First-principles data

## Lu$_{2}$CN$_{2}$O$_{2}$ (P6$_{3}$/mmc, No. 194)
HLE16 results
calculated energy band gap: 5.4 eV